According to ωB97M-V without VV10//ωB97X-D3(BJ), gaseous MoCl4(thf)2 (name: tetrachlorobis(tetrahydrofuran)molybdenum) has a dipole moment of 0.01 D.

According to rev-vdW-DF2, gaseous Ga2(C2H6NO)2(Et)4 (C2H6NO has SMILES NCC[O-]) (from the crystal structure (P21/c, Z = 2, primitive cell), Al-analogue packing assumed (hypothetical)) has a dipole moment of 0.00 D, a lowest harmonic wavenumber of 32 cm-1, a mean Ga-O bond length of 2.030 Å, a mean Ga-C bond length of 1.990 Å and a mean Ga-N bond length of 2.474 Å.